Computed values

Crystal & Space group & System & Method & Remark & Result \\
\hline
TiNbRu2 & Fm-3m & (110) surface, 6.6 Å film & r²SCAN & doubtful & electronic DOS in a window of about ±0.2 eV centered on the Fermi energy 0.704 states/eV per atom \\
Ta$_2$LiKO$_6$ & Pmm2, No. 25 & - & GGA-PBEsol & - & volume per atom 12.5 Å^3/atom \\